1. ordered In₀.₆₂₅Ga₀.₂₅Al₀.₁₂₅N in No. 156, zinc at the indium position (site 1 of 5), 1/20 substitution: MS0 calculated widest band gap in the vicinity of the Fermi level 0.395 eV, calculated HOMO-LUMO energy gap ΔE_HL 0.000 eV
2. K₂P₃ in No. 70, barium at the potassium position (8-fold site), 1/16 substitution: HSE06 hybrid DFT calculated widest band gap in the vicinity of the Fermi level 1.292 eV, calculated HOMO-LUMO energy gap ΔE_HL 0.000 eV
3. KH3Cu2P2O8F2 in C2/m: r²SCANh (remark: doubtful) calculated widest band gap in the vicinity of the Fermi level 2.873 eV
4. AuCoS₂ in No. 166, rhodium at the cobalt position, 1/7 substitution: vdW-DF calculated widest band gap in the vicinity of the Fermi level 0.377 eV, calculated HOMO-LUMO energy gap ΔE_HL 0.377 eV